DFT results

[DFT-r2SCAN] rock-salt AlN doped with 8.33 at.% Er (cation basis), stress-free, Al₄₄Er₄N₄₈ SQS supercell, one configuration (remark: not checked against measurements): a lattice parameter = 4.133 Å
[CCSD(T)//ωB97X-D3(BJ)] the gas-phase dissociative ionization e⁻ + PtO3 → PtO2⁺ + O + 2 e⁻ (remark: not checked against measurements; a large triples correction): reaction threshold energy from thermochemistry at 0 K = 14.10 eV